DFT results

When B2 La1 Pt8 Sr1 in P6/mmm, #191 is calculated with r2SCAN meta-GGA, the unscreened free-carrier plasma energy ħω_p is 3.82 eV, the minimum unscreened ħω_p over polarizations is 3.12 eV, the lowest plasmon energy is 10.47 eV, the plasmonic FOM (−Re ε/Im ε) at 633 nm is 0.10, the solar absorptance αs (opaque) is 42 % and the T_vis of a 10 nm film is 26 %.
When IrPdAs in P4/nmm is calculated with r2SCAN meta-GGA, the reflectance at 450 nm is 48 %, the reflectance at 550 nm is 57 %, the reflectance at 633 nm is 60 % and the reflectance at 650 nm is 60 %.
We ran r2SCAN meta-GGA on C4 Nb3 Sc1 in Cmmm, #65 and found that its main component Vzz of the EFG tensor at Sc is 0.28 ×10²¹ V/m², its scandium electric field gradient (EFG) asymmetry parameter is 0.19, its Sc quadrupolar coupling magnitude is 1.50 MHz and its highest ν_NQR(Sc) is 0.321 MHz.
When Nb1 Zn2 in P6₃/mmc, #194 is calculated with r2SCAN meta-GGA, the ħω_p is 2.36 eV, the root-mean-square Fermi velocity is 2.62 ×10⁵ m/s, the ρλ is 31.6 ×10⁻¹⁶ Ω m², the min. plasma freq. is 2.25 eV, the max. plasma freq. is 2.58 eV and the product of resistivity and electron mean free path along the most favourable axis is 30.4 ×10⁻¹⁶ Ω m².
When Al2 Ti5 Zn1 in I4/mmm, #139 is calculated with r2SCAN meta-GGA, the L* value is 77, the a* is 1, the b* (CIELAB color) is -2 and the CIE 1976 a,b chroma is 2.
We ran r2SCAN meta-GGA on As4 Cr1 Rh3 in Pm, #6 and found that its ħω_p is 1.93 eV, its root-mean-square Fermi velocity is 2.37 ×10⁵ m/s, its ρλ is 34.2 ×10⁻¹⁶ Ω m², its min. plasma freq. is 1.11 eV, its max. plasma freq. is 2.62 eV and its product of resistivity and electron mean free path along the most favourable axis is 19.5 ×10⁻¹⁶ Ω m².
We ran r2SCAN meta-GGA on C1 O3 S3 Sc8 in R3̄m, #166 and found that its reflectance at 450 nm is 31 %, its reflectance at 550 nm is 46 %, its reflectance at 633 nm is 51 % and its reflectance at 650 nm is 53 %.
When K₂NiZr₂F₁₂·6H₂O in P2₁/c, #14 is calculated with r2SCAN+U, the first-order pressure coefficient of the electronic gap is -44.8 meV/GPa, the theoretical V(dE_g/dV) is 1.21 eV, the theoretical derivative of the smallest direct gap with respect to ln V is 0.37 eV, the relative change in magnetic moment per unit volumetric strain, (dM/M)/(dV/V) is -0.01 and the bulk modulus of elasticity is 27.0 GPa.
We ran r2SCAN+U on Br1 Ce1 Mo1 O4 in Pc, #7 and found that its onset of opposite-spin states below the top of the valence band is 0.81 eV and its opposite-spin conduction band edge above the CBM is 0.00 eV.
When AuGeSiP3 in Cm is calculated with r2SCAN meta-GGA, the volume per atom is 19.8 A^3/atom.
When Br1 F2 K1 Sn1 in P2₁/m, #11 is calculated with r2SCAN+rVV10, the ⟨q_Bader⟩(K) is 0.87 e, the ⟨q_Bader⟩(Sn) is 1.51 e, the ⟨q_Bader⟩(Br) is -0.75 e and the ⟨q_Bader⟩(F) is -0.81 e.
We ran r2SCAN meta-GGA on Sr2Pd4Sn3Ge in P-4m2 and found that its ε2^inter(3 eV) is 4.6 and its ε2^inter(5 eV) is 7.1.
We ran r2SCAN meta-GGA on C1 Cl8 Sc5 in C2/m, #12 and found that its unscreened free-carrier plasma energy ħω_p is 1.92 eV, its minimum unscreened ħω_p over polarizations is 0.29 eV, its lowest plasmon energy is 1.63 eV, its width of the transparent region above the plasmon frequency is 0.14 eV, its solar absorptance αs (opaque) is 73 % and its T_vis of a 10 nm film is 60 %.
When Au1 Fe4 Rh5 in P4/mmm, #123 is calculated with r2SCAN meta-GGA, the worst-axis ρ0λ is 27.8 ×10⁻¹⁶ Ω m² and the current spin polarisation P is 62 %.
We ran r2SCAN+U on K2 O12 Pu1 W3 in R3̄m, #166 and found that its average QTAIM atomic volume of K is 23.9 Å³, its average QTAIM atomic volume of Pu is 16.2 Å³, its average QTAIM atomic volume of W is 8.5 Å³ and its average QTAIM atomic volume of O is 16.0 Å³.
When K2 N4 Pu1 U1 in P2/m, #10 is calculated with r2SCAN meta-GGA, the electron band mass is 8.30 mₑ.
We ran r2SCAN meta-GGA on As1 Fe3 Ga1 in P6̄m2, #187 and found that its As quadrupolar coupling magnitude is 11.3 MHz and its highest ν_NQR(As) is 5.65 MHz.
We ran r2SCAN+rVV10 shifted to the HSE06 gap on Br3 H1 in P1̄, #2 and found that its theoretical E_onset − Eg is 0.30 eV, its absorption threshold for vertical transitions at α = 10 μm⁻¹ is 3.69 eV, its direct absorption coefficient at 589 nm is 0.00 per μm and its ideal solar conversion efficiency of a 0.5 micron thick PV cell without phonon-assisted absorption is 4.5 %.
We ran r2SCAN+rVV10 on ordered Sr₀.₇₅Ca₀.₂₅Br₁.₅Cl₀.₅ in C2/m, #12 and found that its theoretical electronic band gap is 5.17 eV.
When Zr2PdPtCu2Al2 in P-4m2 is calculated with r2SCAN meta-GGA, the DOS at EF is 0.37 per eV per atom.
When Hf1 Mg2 Rh3 in P3̄m1, #164 is calculated with r2SCAN meta-GGA, the DOS at EF is 0.25 per eV per atom.
We ran HSE06 hybrid DFT on N1 Nd1 O4 in Pcca, #54 (remark: 4f levels left out) and found that its theoretical electronic band gap is 4.48 eV.
We ran r2SCAN meta-GGA on K2Rh2SnO6 in C2/m and found that its main component Vzz of the EFG tensor at K is -4.49 ×10²¹ V/m², its potassium electric field gradient (EFG) asymmetry parameter is 0.27, its K quadrupolar coupling magnitude is 6.55 MHz, its highest ν_NQR(K) is 3.31 MHz, its main component Vzz of the EFG tensor at Rh is -2.42 ×10²¹ V/m² and its rhodium electric field gradient (EFG) asymmetry parameter is 0.03.
We ran r2SCAN+U on Cl6 K1 Np1 Tl1 in P3̄1c, #163 and found that its NN Np–Cl separation is 2.62 Å, its NN K–Cl separation is 3.14 Å and its NN Tl–Cl separation is 3.22 Å.